Calculated properties

Sc2YSe3 [P-3m1] / r2SCAN / density 5.35 g/cm³ / energy above competing phases 30 meV/atom / cohesive energy 5.16 eV/atom / states at Fermi level 0.56 per eV per atom